PBEsol predicts that Cd₂PbSeTe₂ (P3m1) has a conduction-band effective mass of 0.18 mₑ.